Calculated properties

DFT (r2SCAN) gives Y2PdAu (P4/mmm) a mean Bader charge on yttrium atoms of 1.69 e, a mean Bader charge on palladium atoms of -1.68 e and a mean Bader charge on gold atoms of -1.70 e.
DFT (r2SCAN) predicts that NaIF4 (I4/mcm) has a mean Bader charge on sodium atoms of 0.93 e, a mean Bader charge on iodine atoms of 1.92 e and a mean Bader charge on fluorine atoms of -0.71 e.
r2SCAN+rVV10 gives Ag3HBr4 (P2_1) a mean Bader charge on silver atoms of 0.49 e, a mean Bader charge on hydrogen atoms of 0.24 e and a mean Bader charge on bromine atoms of -0.43 e.
r2SCAN+rVV10 predicts that Ba2In2Bi2P (C2/m) has a mean Bader charge on barium atoms of 1.26 e, a mean Bader charge on indium atoms of 0.17 e, a mean Bader charge on bismuth atoms of -0.70 e and a mean Bader charge on phosphorus atoms of -1.47 e.
DFT (r2SCAN) predicts that Na2Al2Si3O10·2H2O (Fdd2) has a mean Bader charge on sodium atoms of 0.90 e, a mean Bader charge on aluminum atoms of 2.58 e, a mean Bader charge on hydrogen atoms of 0.62 e, a mean Bader charge on silicon atoms of 3.34 e and a mean Bader charge on oxygen atoms of -1.62 e.
DFT (r2SCAN) predicts that Na6PdCl8 (Fm-3m) has a mean Bader charge on sodium atoms of 0.88 e, a mean Bader charge on palladium atoms of 0.87 e and a mean Bader charge on chlorine atoms of -0.77 e.
DFT (r2SCAN) gives HfPd6Ga (P4/mmm) a mean Bader charge on hafnium atoms of 1.86 e, a mean Bader charge on palladium atoms of -0.42 e and a mean Bader charge on gallium atoms of 0.66 e.
r2SCAN+rVV10 predicts that Eu2CdP2 (Cmc21) has a mean Bader charge on europium atoms of 1.34 e, a mean Bader charge on cadmium atoms of 0.31 e and a mean Bader charge on phosphorus atoms of -1.50 e.
DFT (r2SCAN) predicts that Co9S8 (Fm-3m) has a mean Bader charge on cobalt atoms of 0.52 e and a mean Bader charge on sulfur atoms of -0.59 e.
r2SCAN+rVV10 gives ordered GeTe0.5Se0.5 (R3m) a mean Bader charge on germanium atoms of 0.51 e, a mean Bader charge on tellurium atoms of -0.37 e and a mean Bader charge on selenium atoms of -0.66 e.
r2SCAN+rVV10 predicts that PdS2 (C2/m) has a mean Bader charge on palladium atoms of 0.40 e and a mean Bader charge on sulfur atoms of -0.20 e.
r2SCAN+U gives Mn3FeSn2(PO4)6 (P1) a mean Bader charge on manganese atoms of 1.73 e, a mean Bader charge on iron atoms of 2.03 e, a mean Bader charge on tin atoms of 2.68 e, a mean Bader charge on phosphorus atoms of 3.89 e and a mean Bader charge on oxygen atoms of -1.50 e.
DFT (r2SCAN) gives VMnFe14 (Cmmm) a mean Bader charge on vanadium atoms of 0.83 e, a mean Bader charge on manganese atoms of 0.20 e and a mean Bader charge on iron atoms of -0.07 e.
DFT (r2SCAN) gives BaZnV2O7 (P2_1/c) a mean Bader charge on barium atoms of 1.69 e, a mean Bader charge on zinc atoms of 1.43 e, a mean Bader charge on vanadium atoms of 2.24 e and a mean Bader charge on oxygen atoms of -1.09 e.
DFT (r2SCAN) predicts that LaAu6 (C2/c) has a mean Bader charge on lanthanum atoms of 1.76 e and a mean Bader charge on gold atoms of -0.29 e.
DFT (r2SCAN) gives LaSc4Mg5 (P4/mmm) a mean Bader charge on lanthanum atoms of 0.52 e, a mean Bader charge on scandium atoms of 0.87 e and a mean Bader charge on magnesium atoms of -0.80 e.
r2SCAN+U gives LiBaNpF8 (P1) a mean Bader charge on lithium atoms of 0.92 e, a mean Bader charge on barium atoms of 1.78 e, a mean Bader charge on neptunium atoms of 3.10 e and a mean Bader charge on fluorine atoms of -0.72 e.
DFT (r2SCAN) gives ZrNiIn5 (P4/mmm) a mean Bader charge on zirconium atoms of 1.20 e, a mean Bader charge on nickel atoms of -0.48 e and a mean Bader charge on indium atoms of -0.14 e.
r2SCAN+U predicts that Ba2Cu2CoAmO7 (Pmm2) has a mean Bader charge on barium atoms of 1.56 e, a mean Bader charge on copper atoms of 1.11 e, a mean Bader charge on cobalt atoms of 1.26 e, a mean Bader charge on americium atoms of 2.19 e and a mean Bader charge on oxygen atoms of -1.25 e.
DFT (r2SCAN) gives ScRh2Zn (P4/mmm) a mean Bader charge on scandium atoms of 1.57 e, a mean Bader charge on rhodium atoms of -0.96 e and a mean Bader charge on zinc atoms of 0.36 e.
r2SCAN+rVV10 predicts that K2HgTeSe (P21/m) has a mean Bader charge on potassium atoms of 0.80 e, a mean Bader charge on mercury atoms of 0.14 e, a mean Bader charge on tellurium atoms of -0.71 e and a mean Bader charge on selenium atoms of -1.04 e.
DFT (r2SCAN) predicts that Sc3Fe4Ge2Si2 (Immm) has a mean Bader charge on scandium atoms of 1.55 e, a mean Bader charge on iron atoms of -0.12 e, a mean Bader charge on germanium atoms of -1.29 e and a mean Bader charge on silicon atoms of -0.79 e.
r2SCAN+rVV10 predicts that C2H18MgN2O12S2 (P-1) has a mean Bader charge on nitrogen atoms of -1.17 e, a mean Bader charge on hydrogen atoms of 0.47 e, a mean Bader charge on magnesium atoms of 1.79 e, a mean Bader charge on carbon atoms of 0.31 e, a mean Bader charge on sulfur atoms of 4.07 e and a mean Bader charge on oxygen atoms of -1.40 e.
DFT (r2SCAN) gives AgCuZrSe3 (Cmcm) a mean Bader charge on silver atoms of 0.48 e, a mean Bader charge on copper atoms of 0.30 e, a mean Bader charge on zirconium atoms of 2.00 e and a mean Bader charge on selenium atoms of -0.93 e.
DFT (r2SCAN) predicts that CaNiGa3Ge (I4mm) has a mean Bader charge on calcium atoms of 1.32 e, a mean Bader charge on nickel atoms of -0.66 e, a mean Bader charge on gallium atoms of 0.05 e and a mean Bader charge on germanium atoms of -0.81 e.
DFT (r2SCAN) gives Na2Sc2NpS6 (C2/m) a mean Bader charge on sodium atoms of 0.87 e, a mean Bader charge on scandium atoms of 1.88 e, a mean Bader charge on neptunium atoms of 2.04 e and a mean Bader charge on sulfur atoms of -1.26 e.
r2SCAN+rVV10 predicts that Mn3GeS7 (P1) has a mean Bader charge on manganese atoms of 1.29 e, a mean Bader charge on germanium atoms of 1.38 e and a mean Bader charge on sulfur atoms of -0.75 e.
DFT (r2SCAN) gives Eu2GeB2O8 (Pbcn) a mean Bader charge on europium atoms of 2.17 e, a mean Bader charge on germanium atoms of 2.47 e, a mean Bader charge on boron atoms of 2.42 e and a mean Bader charge on oxygen atoms of -1.46 e.
r2SCAN+rVV10 gives Zr3TaSe8 (R-3m) a mean Bader charge on zirconium atoms of 1.98 e, a mean Bader charge on tantalum atoms of 1.87 e and a mean Bader charge on selenium atoms of -0.98 e.
r2SCAN+rVV10 predicts that AuSO4 (P-1) has a mean Bader charge on gold atoms of 1.00 e, a mean Bader charge on sulfur atoms of 4.00 e and a mean Bader charge on oxygen atoms of -1.25 e.
DFT (r2SCAN) predicts that Rb2AgF6 (I4/mmm) has a mean Bader charge on rubidium atoms of 0.92 e, a mean Bader charge on silver atoms of 1.74 e and a mean Bader charge on fluorine atoms of -0.60 e.
r2SCAN+rVV10 predicts that 1T-PdSe2 (P-3m1) has a mean Bader charge on palladium atoms of 0.27 e and a mean Bader charge on selenium atoms of -0.14 e.